Computed values

Crystal & Space group & System & Theory & Hf Bader charge (one atom, 3.9 Å from the defect center) [e] & O Bader charge (one atom, 3.9 Å from the defect center) [e] & O Bader charge (one atom, 4.2 Å from the defect center) [e] & Hf Bader charge (one atom, 4.2 Å from the defect center) [e] & O Bader charge (one atom, 5.4 Å from the defect center) [e] \\
\hline
monoclinic HfO2 & P21/c & Cu_i-La_Hf pair, net charge +2 e & r2SCAN & 2.61 & -1.34 & -1.35 & 2.67 & -1.34 \\